Computed values

With HSE06, we obtain for In6Ga6As11P (Amm2) a theoretical electronic band gap of 0.9 eV.

Calculations on an Al3B2P4As(010) slab (Cm) (7.1 Å film) with PBEsol yield a theoretical electronic band gap of 0.9 eV.

With r2SCAN+SOC, we obtain for ordered Ta1.5Nb1.5W2Mo2 (Cmmm) a theoretical electronic band gap of 0.0 eV.

With HSE06, we obtain for Al3BAs3P (Cm) a theoretical electronic band gap of 1.6 eV.

With HISS, we obtain for a La5FeAg2(100) slab (Pbam) (9.1 Å film) a theoretical electronic band gap of 0.0 eV.

Calculations on a Sc2Ag2SnS6(010) slab (C2/m) (11.2 Å film) with HSE06 yield a theoretical electronic band gap of 1.9 eV.

Calculations on a K2MnCl4Br2(101) slab (I4/mmm) (17.0 Å film) with HISS yield a theoretical electronic band gap of 1.7 eV.

Experimentally, Ga0.8Al0.2Sb (alloy, F-43m) has a band gap of 0.94 eV (300 K, cast ingot, p-type 8.6e17 to 2.8e18 cm-3, optical). Calculations on an ordered Ga0.8Al0.2Sb(100) slab (I-4m2) (4.3 Å film) with HISS yield a theoretical electronic band gap of 1.8 eV.

With LDA (VWN), we obtain for Hf2Zr2Zn2In5 (Pm) a theoretical electronic band gap of 0.0 eV.

Calculations on a Ti5RhSb2(101) slab (I4/mcm) (11.5 Å film) with HSE06 yield a theoretical electronic band gap of 0.0 eV.

Calculations on ordered Na0.5Li0.5Ag2Cl3 (Cmmm) with LDA (VWN) yield a theoretical electronic band gap of 1.1 eV.

With HSE06, we obtain for Sc6Ir5 (Immm) a theoretical electronic band gap of 0.0 eV.

With r2SCAN+rVV10, we obtain for a SrTcO3(001) slab (C2/m) (8.2 Å film) (remark: doubtful: the gap is so narrow that the bands may be crossed or inverted) a theoretical electronic band gap of 0.1 eV.

With LDA, we obtain for a nanosheet of MoSeTe (Pnnm) (2 layers) a theoretical electronic band gap of 1.2 eV.

In the lab, BiNbO4 (phase not stated) shows a band gap of 2.6 eV. Calculations on bismuth niobate (BiNbO4) (I4_1/a) with HSE12 yield a theoretical electronic band gap of 4.5 eV.

Calculations on a BaSc2S3(11-20) slab (P-3m1) (7.6 Å film) with r2SCAN+SOC yield a theoretical electronic band gap of 0.0 eV.

Calculations on Ba2Ni3PdP8 (P-4m2) with HSE06 yield a theoretical electronic band gap of 0.0 eV.

Calculations on a Cd2HgO3(11-20) slab (R-3m) (5.1 Å film) with HISS+SOC yield a theoretical electronic band gap of 2.6 eV.

With PBEsol, we obtain for the (11-20) surface of NiAs-type CoSb (P63/mmc) (3.8 Å film) a theoretical electronic band gap of 0.0 eV.

Calculations on a Ti3Au4Al(100) slab (I4/mmm) (4.4 Å film) with PBEsol+SOC yield a theoretical electronic band gap of 0.0 eV.

With HSE06, we obtain for the (101) facet of calcium tungstate (CaWO4) (I4_1/a) (4.7 Å film) a theoretical electronic band gap of 6.6 eV.

With PBEsol, we obtain for the (110) surface of full-Heusler TiMn2Ge (Fm-3m) (6.1 Å film) (remark: doubtful) a theoretical electronic band gap of 0.0 eV.

Calculations on a Sc2ZrN2(11-20) slab (R-3m) (6.4 Å film) with HSEsol yield a theoretical electronic band gap of 0.0 eV.

Calculations on a nanosheet of CoSeBr (C2/m) (2 layers) with HISS yield a theoretical electronic band gap of 2.5 eV.

With BLYP, we obtain for Nb3W2Mo (P4/mmm) a theoretical electronic band gap of 0.0 eV.

With PBEsol+DMFT, we obtain for a MgZr2Ti(110) slab (P4/mmm) (4.3 Å film) a theoretical electronic band gap of 0.0 eV.

With HSE06, we obtain for the (100) facet of cerium disulfide (CeS2) (P4/nmm) (16.0 Å film) a theoretical electronic band gap of 0.7 eV.

With PBEsol, we obtain for a ZrV2Ga4(101) slab (I4/mmm) (8.0 Å film) a theoretical electronic band gap of 0.0 eV.

With HSE06, we obtain for CuAg3Zn2Sn2S8 (P1) a theoretical electronic band gap of 1.0 eV.

Measurements on bulk OsAl (Pm-3m) find a band gap of 0 eV (a metal, no gap). Calculations on an OsAl(110) slab (Pm-3m) (6.4 Å film) with HSEsol yield a theoretical electronic band gap of 0.0 eV.

Calculations on a nanosheet of MnS6F2 (C2/m) (1 layer) with SOGGA (remark: not the ground state) yield a theoretical electronic band gap of 0.8 eV.

As measured, bulk NbRu3 (phase not stated) has a band gap of 0 eV (a metal, no gap). With HSE03, we obtain for a NbRu3(100) slab (I4/mmm) (5.8 Å film) a theoretical electronic band gap of 0.0 eV.